| formula | space group | system | method | E(ε) − E(0) [meV/atom] | direction-averaged in-plane stress σip (positive for tension) [GPa] |
|---|---|---|---|---|---|
| orthorhombic Al3GaP2As2 | #38 | ε_biax = -0.8% in the (010) plane | DFT (PBEsol) | 1.401 | -1.309 |